Relaxed structures from a DFT study of these cases:
- dicarbonyl(cyclopentadienyl)(ethyl)ruthenium adsorbed on bare cubic TaN(100), distorted
- the reaction RuCpEt(CO)2 → Ru(C5H5)(CO)2* + Et* (RuCpEt(CO)2 = dicarbonyl(cyclopentadienyl)(ethyl)ruthenium) on bare cubic TaN(100), distorted
- the reaction RuCpEt(CO)2 → RuC9H10O2* (in which its C bonds to the surface's N; RuCpEt(CO)2 = dicarbonyl(cyclopentadienyl)(ethyl)ruthenium) on bare cubic TaN(100), distorted
- the reaction RuCpEt(CO)2 → C9H9O2Ru* + H* (by C-H scission, on the surface's metal atoms; RuCpEt(CO)2 = dicarbonyl(cyclopentadienyl)(ethyl)ruthenium) on bare cubic TaN(100), distorted
- the reaction RuCpEt(CO)2 → C9H9O2Ru* + H* (by C-H scission, with the H going to the surface's N; RuCpEt(CO)2 = dicarbonyl(cyclopentadienyl)(ethyl)ruthenium) on bare cubic TaN(100), distorted

They can include metastable forms and reference structures, such as a clean host or a free molecule. Learned potentials proposed many of the starting structures, and made any amorphous part.

A slab (C9H10N48O2RuTa48), relaxed in r2SCAN+rVV10 with the first 32 atoms held:
118
Lattice="12.4087 0 0 0 12.4087 0 0 0 27.5" pbc="T T F"
N 0 0 6
N 3.102 0 6
N 6.204 0 6
N 9.306 0 6
Ta 1.551 1.551 6
Ta 4.653 1.551 6
Ta 7.755 1.551 6
Ta 10.858 1.551 6
N 0 3.102 6
N 3.102 3.102 6
N 6.204 3.102 6
N 9.306 3.102 6
Ta 1.551 4.653 6
Ta 4.653 4.653 6
Ta 7.755 4.653 6
Ta 10.858 4.653 6
N 0 6.204 6
N 3.102 6.204 6
N 6.204 6.204 6
N 9.306 6.204 6
Ta 1.551 7.755 6
Ta 4.653 7.755 6
Ta 7.755 7.755 6
Ta 10.858 7.755 6
N 0 9.306 6
N 3.102 9.306 6
N 6.204 9.306 6
N 9.306 9.306 6
Ta 1.551 10.858 6
Ta 4.653 10.858 6
Ta 7.755 10.858 6
Ta 10.858 10.858 6
Ta 9.098 0.018 8.123
N 4.596 1.344 8.111
N 1.61 1.706 8.114
N 7.772 1.766 8.103
Ta 9.452 3.168 8.134
N 1.589 4.503 8.114
N 7.697 4.461 8.058
N 10.908 4.828 8.13
N 4.645 4.855 8.095
Ta 9.145 6.14 8.123
Ta 2.928 6.233 8.137
N 4.671 7.594 8.121
N 10.841 7.558 8.099
N 7.799 7.879 8.137
N 1.556 7.963 8.103
Ta 3.289 9.298 8.116
Ta 9.456 9.289 8.127
N 1.543 10.663 8.106
N 7.78 10.697 8.106
N 4.66 11.012 8.124
N 10.811 11.057 8.124
Ta 2.906 12.379 8.137
Ta 0.104 0.023 8.196
N 10.799 1.41 8.154
Ta 3.269 3.113 8.171
Ta 6.049 3.103 8.242
Ta 12.329 3.098 8.221
Ta 0.146 6.208 8.216
Ta 6.367 6.219 8.25
Ta 12.268 9.308 8.225
Ta 6.331 12.394 8.204
Ta 6.153 9.293 8.357
Ta 7.629 1.461 10.19
Ta 1.434 1.63 10.228
Ta 4.684 1.585 10.199
Ta 11.002 4.528 10.239
Ta 1.451 4.551 10.233
Ta 4.674 4.578 10.197
N 9.377 6.215 10.246
Ta 1.466 7.749 10.19
Ta 10.967 7.816 10.207
Ta 10.979 10.78 10.208
Ta 1.452 10.862 10.19
N 3.056 0.006 10.344
Ta 10.99 1.662 10.255
Ta 7.712 4.757 10.264
N 3.057 6.195 10.349
Ta 4.695 7.859 10.332
Ta 4.708 10.78 10.336
N 9.276 12.397 10.313
N 9.31 3.091 10.353
N 3.026 9.32 10.352
N 9.374 9.297 10.361
Ta 7.728 10.809 10.415
N 3.108 3.082 10.5
N 6.052 6.218 10.47
Ta 7.712 7.778 10.486
N 6.109 12.389 10.535
N 12.365 0.015 10.587
N 6.233 3.099 10.593
N 12.401 6.171 10.559
N 0.064 9.31 10.71
N 0.006 3.095 10.972
N 5.42 9.319 11.617
C 6.809 9.25 11.938
H 10.454 7.23 12.316
O 7.345 10.526 12.284
O 7.914 5.111 12.389
C 7.808 6.334 12.51
H 9.406 9.56 12.831
C 10.534 7.774 13.281
H 11.504 8.286 13.318
Ru 7.388 7.843 13.392
C 9.357 8.702 13.502
H 4.485 7.024 13.904
H 10.563 6.949 13.999
H 5.098 9.611 14.264
C 5.346 7.405 14.432
H 9.424 9.1 14.519
C 5.657 8.773 14.65
H 6.453 5.554 15.017
C 6.387 6.631 15.024
C 6.868 8.849 15.373
C 7.333 7.515 15.614
H 7.37 9.76 15.66
H 8.218 7.234 16.161
